{"formula": "hydroxylated monoclinic HfO2 (-111) with terminal OH, bridging OH and H2O densities of 2.3, 2.3 and 2.3 nm⁻² respectively", "case": "reaction O-H* + Si2Cl6 → O-Si(SiCl3)Cl2* + HCl (first ligand exchange; SiCl3 = trichlorosilyl), slab area 1.31 nm² per cell", "xc": "rev-vdW-DF2//r²SCAN+rVV10", "remark": "not checked against measurements", "reaction energy from separated reactants to separated products at the most favorable site found [eV]": -0.74}
{"formula": "β-phase Si3N4(0001) with mixed surface termination, 6.0 NH2 plus 6.0 NH per nm²", "case": "etch step (*N)2(*NH)SiF + HF(g) + HF(g) → (*N)2SiF2···*NH2 + HF(g) (HF adding across the Si-N back bond (to *NH), with a second HF as the proton's relay), 1.50 nm^2 surface supercell", "xc": "HSE06-D3(BJ)//r²SCAN+rVV10", "remark": "not checked against measurements", "net reaction energy including product desorption, relative to the separated reactants [eV]": 0.20, "energy of reaction from the isolated reactants to the adsorbed products, without desorption [eV]": -0.49, "desorption energy of the volatile product [eV]": 0.69}
{"formula": "monolayer MoS2, with one top S in 16 missing", "case": "reaction ZnEt2 → ZnEt* + Et* (dissociative adsorption), periodic surface cell, 1.40 nm²", "xc": "r²SCAN+rVV10", "remark": "not checked against measurements; a structure isn't fully relaxed", "E(product) − E(separated reactants) [eV]": 0.47}
{"formula": "the reaction Rh(CH2CHCH2)(CO)2* → Rh(CH2CHCH2)(CO)* + CO* on Rh(100)", "xc": "r²SCAN+rVV10//rev-vdW-DF2", "remark": "this method puts whole depositions too far uphill", "ΔE_rxn (species adsorbed separately) [eV]": -0.26}
{"formula": "reaction Ta(N(CH3)2)5(NH)* → Ta(HN(CH3)2)(N(CH3)2)4N* on N-terminated ε-TaN(10-11)", "xc": "optB88-vdW//rev-vdW-DF2", "remark": "this method puts whole depositions too far uphill", "ΔE_rxn (species adsorbed separately) [eV]": -0.17}
{"formula": "elementary step SiI2* → SiI* + I* on the Si-terminated (210) surface of HfSi (cell with b < c < a)", "xc": "r²SCAN+rVV10//rev-vdW-DF2", "remark": "not checked against measurements", "ΔE_rxn (species adsorbed separately) [eV]": -0.08}
{"formula": "surface reaction CH3CHC* → CH2CHC* + H* over θ-CuAl2(101) (Al/Cu termination)", "xc": "optB88-vdW//rev-vdW-DF2", "remark": "not checked against measurements", "ΔE_rxn (species adsorbed separately) [eV]": 0.31}
{"formula": "C–H bond cleavage in adsorbed cyclopentadiene to give adsorbed Cp and H on Al/Ru-terminated RuAl(110)", "xc": "RPBE//rev-vdW-DF2", "remark": "not checked against measurements", "ΔE_rxn (species adsorbed separately) [eV]": -0.23}
{"formula": "CH3CH(CH2)CH3(ads) → CH3C(CH2)CH3(ads) + H(ads) on Al-terminated Ni2Al3(10-11)", "xc": "rev-vdW-DF2", "remark": "not checked against measurements", "ΔE_rxn (species adsorbed separately) [eV]": -0.17}
{"formula": "SiI3N(CH3)2* → N(CH3)2* + SiI3* on the Si-terminated (10-11) surface of hexagonal MoSi2", "xc": "optB88-vdW//rev-vdW-DF2", "remark": "not checked against measurements; the surface itself rearranges; an adsorbate has partly split", "ΔE_rxn (species adsorbed separately) [eV]": -1.02}
{"formula": "bare GaN(10-10)", "case": "etch step (*N)2(*NH)GaBr → the surface without it + GaBr(g) (GaBr leaving; once the site has reacted with 1 HBr), 0.99 nm² cell", "xc": "RPBE//r²SCAN+rVV10", "remark": "not checked against measurements; it's only for a move to another site", "energy of reaction to the adsorbed products, before desorption [eV]": 2.67}
{"formula": "cyclo[CH(SiI2)CHCHCHCH]_ads → cyclo[CH(SiI)CHCHCHCH]_ads + I_ads at the Co/Si-terminated CoSi2(110) surface", "xc": "RPBE//rev-vdW-DF2", "remark": "not checked against measurements", "ΔE_rxn (species adsorbed separately) [eV]": -0.25}
{"formula": "vitreous SnO2", "case": "reaction Sn-O + CH3OH → Sn-OCH3 + H-O of one molecule with one Sn-O bond, lowest among the bonds of this kind examined", "xc": "r²SCAN on r²SCAN+rVV10 geometries", "remark": "the same calculation in r2SCAN+rVV10 missed its lab check on reaction energies; a learned potential made the glass; the search is unsure in glasses with a metal", "reaction energy relative to the gas-phase molecule and the pristine glass (negative = exothermic) [eV]": 0.76}
{"formula": "the reaction SiH2Cl2* → SiH2Cl* + Cl* on Ni/Si-terminated NiSi(111) precovered with 1.9 (EtCp) per nm²", "case": "1.54 nm² cell", "xc": "rev-vdW-DF2", "remark": "not checked against measurements; an adsorbed state may be short-lived", "ΔE_rxn (species adsorbed separately) [eV]": -1.41}
{"formula": "otherwise adsorbate-free InAs(110) surface", "case": "reaction Cl* + H* → HCl(g) (recombinative desorption) at two top atoms that face each other across a trough (In-Cl and As-H), periodic surface cell, 1.57 nm²", "xc": "rev-vdW-DF2//r²SCAN+rVV10", "remark": "not checked against measurements", "net reaction energy to the desorbed, separated products [eV]": 0.89, "reaction energy, final state = products on the surface before desorption [eV]": 0.41, "desorption energy of the gas-phase product [eV]": 0.48}
{"formula": "SiH3Cl(ads) → SiH3(ads) + Cl(ads) over Cp-precovered (1.9 per nm²) Co/Si-terminated CoSi(100)", "case": "cell cross-section 1.56 nm^2", "xc": "RPBE//rev-vdW-DF2", "remark": "not checked against measurements; it may split as it lands", "ΔE_rxn (species adsorbed separately) [eV]": -0.05}
{"formula": "reaction Mo((CH3)3CN)2(N(CH3)2)2* → Mo((CH3)3CN)2(CH3NCH2)(N(CH3)2)* + H* on Si-terminated Mo3Si(110)", "xc": "rev-vdW-DF2", "remark": "this method puts whole depositions too far uphill", "ΔE_rxn (species adsorbed separately) [eV]": 0.41}
{"formula": "vitreous GeS2", "case": "reaction S-S + H2 → S-H + H-S of one molecule with one S-S bond, at one 2.06 Å bond picked for a low transition state, for a low product and as typical, with the attacked S bonded to 1 S and 1 Ge, and the leaving S to 1 S and 1 Ge at an angle of 101° to the bond", "xc": "r²SCAN+rVV10", "remark": "this method missed its lab check on reaction energies; a learned potential made the glass", "reaction energy relative to the gas-phase molecule and the pristine glass (negative = exothermic) [eV]": -1.18}
{"formula": "vitreous La2Hf2O7", "case": "reaction La-O + HF → La-F + H-O of one molecule with one La-O bond, a single bond of length 2.43 Å selected for low TS energy, target La bound to 5 O, departing O bound to 1 Hf plus 2 La at 118° and 129° from the bond", "xc": "r²SCAN+rVV10", "remark": "this method missed its lab check on reaction energies; a learned potential made the glass; other bonds change too; the search is unsure in glasses with a metal; the molecule falls apart with no barrier; the attacked bond doesn't fully break", "reaction energy relative to the gas-phase molecule and the pristine glass (negative = exothermic) [eV]": -1.92}
{"formula": "reaction Ti(CH3)2Cp2* + H* → Ti(CH3)Cp2* + CH4* on Si/Ti-terminated Ti5Si3(0001)", "xc": "rev-vdW-DF2", "remark": "this method puts whole depositions too far uphill; the program warned about an electronic state; an adsorbate's ring lies on the surface, and has nearly left its metal", "ΔE_rxn (species adsorbed separately) [eV]": -1.28}
{"formula": "elementary step CpZrCl3* + AlCl3* → CpZrCl2* + AlCl4* on ZrAl3(110) (D0_23, Al-terminated)", "xc": "optB88-vdW//rev-vdW-DF2", "remark": "this method puts whole depositions too far uphill", "ΔE_rxn (species adsorbed separately) [eV]": -0.04}
{"formula": "the reaction CF* → C* + F* on Ir(100)", "xc": "r²SCAN+rVV10//rev-vdW-DF2", "remark": "not checked against measurements", "ΔE_rxn (species adsorbed separately) [eV]": -0.15}
{"formula": "amorphous GeSe", "case": "reaction Ge-Ge + HF → Ge-F + H-Ge of one molecule with one Ge-Ge bond, at one 2.53 Å bond picked as typical, with the attacked Ge bonded to 2 Se and 2 Ge, and the leaving Ge to 2 Se and 2 Ge at angles of 95°, 108° and 139° to the bond", "xc": "PBE0-D3(BJ) on r²SCAN+rVV10 geometries", "remark": "the same calculation in r2SCAN+rVV10 missed its lab check on reaction energies; a learned potential made the glass; other bonds change too", "reaction energy relative to the gas-phase molecule and the pristine glass (negative = exothermic) [eV]": 0.54}
{"formula": "hydroxylated α-cristobalite SiO2(101) with 4.9 single silanols per nm²", "case": "reaction O-Co(C5H5)* + N2H4 → O-Co(NHNH2)* + CpH (co-reactant's ligand exchange; following O-H* + CoCp2 → O-Co(C5H5)* + CpH; the grafted Co is bonded to one O and one OH of the surface), periodic surface cell, 1.63 nm²", "xc": "RPBE//r²SCAN+rVV10", "remark": "not checked against measurements; its electronic state is in doubt; other bonds change too; the reference surface isn't in its lowest form", "overall reaction energy, from separated reactants to separated products [eV]": 0.50, "desorption energy of the gas-phase product [eV]": 0.80}
{"formula": "vitreous CaMgSi2O6", "case": "reaction Si-O + NH3 → Si-NH2 + H-O of one molecule with one Si-O bond, one typical bond, r(Si–O) = 1.68 Å, CN(attacked Si) = 4 O, CN(leaving O) = 2 Si + 1 Ca, θ at O = 89°, 124° relative to the bond", "xc": "r²SCAN+rVV10", "remark": "this method missed its lab check on reaction energies; a learned potential made the glass; other bonds change too; the search is unsure in glasses with a metal; includes a lasting rearrangement of the glass", "reaction energy relative to the gas-phase molecule and the pristine glass (negative = exothermic) [eV]": 1.08}
{"formula": "amorphous Hf2Si2O5N2", "case": "reaction Hf-O + H2 → Hf-H + H-O of one molecule with one Hf-O bond, at one 1.96 Å bond picked for a low transition state, with the attacked Hf bonded to 4 O and 2 N, and the leaving O to 1 Si and 1 Hf at an angle of 131° to the bond", "xc": "rev-vdW-DF2 on r²SCAN+rVV10 geometries", "remark": "the same calculation in r2SCAN+rVV10 missed its lab check on reaction energies; a learned potential made the glass; other bonds change too; the search is unsure in glasses with a metal; the attacked bond doesn't fully break", "reaction energy relative to the gas-phase molecule and the pristine glass (negative = exothermic) [eV]": 0.88}
{"formula": "the reaction SiHBr2* → SiBr2* + H* on Sc/Si-terminated ScSi(010) (axes c < a < b)", "xc": "r²SCAN+rVV10//rev-vdW-DF2", "remark": "not checked against measurements; an adsorbate has partly split", "ΔE_rxn (species adsorbed separately) [eV]": -0.30}
{"formula": "hydroxylated α-Al2O3(0001) with 5.1 terminal and 5.1 bridging OH per nm²", "case": "etch step *Al + *OH + HI(g) → *Al-I + H2O(g) (HI turning OH into H2O), supercell cross-section 1.37 nm²", "xc": "RPBE//r²SCAN+rVV10", "remark": "not checked against measurements", "energy of the separated products relative to the separated reactants [eV]": -0.13, "ΔE_rxn from isolated reactants to adsorbed products (before desorption) [eV]": -0.22, "desorption energy E_des of the volatile product [eV]": 0.09}
{"formula": "reaction HfCp2Cl2* → Hf(cyclo[CCHCHCHCH])CpCl2* + H* on Hf/N-terminated HfN(100)", "xc": "r²SCAN+rVV10//rev-vdW-DF2", "remark": "this method puts whole depositions too far uphill", "ΔE_rxn (species adsorbed separately) [eV]": -2.08}
{"formula": "a-InGaZnO4 slab with a surface OH concentration of 6.9 per nm²", "case": "reaction O-H* + Zr(NMe2)4 → O-Zr(NMe2)3* + HNMe2 (first ligand exchange), slab area 1.16 nm² per cell", "xc": "HSE06-D3(BJ)//r²SCAN+rVV10", "remark": "not checked against measurements; one patch of a glass that a learned potential made", "energy of the separated products relative to the separated reactants [eV]": -1.90, "reaction energy from separated reactants to separated products at the most favorable site found [eV]": -2.50, "E(adsorbed products before desorption) − E(separated reactants) [eV]": -2.94, "E_des of the gas-phase product [eV]": 1.04}
{"formula": "the reaction Ti(NH3)CpCl* → Ti(NH2)CpCl* + H* on N/Ti-terminated TiN(100)", "xc": "rev-vdW-DF2", "remark": "this method puts whole depositions too far uphill", "ΔE_rxn (species adsorbed separately) [eV]": -0.64}
{"formula": "the reaction CH3NCH* → CH2NCH* + H* on Al/Cu-terminated η2-CuAl(001) (axes b < c < a)", "xc": "RPBE//rev-vdW-DF2", "remark": "not checked against measurements", "ΔE_rxn (species adsorbed separately) [eV]": 0.58}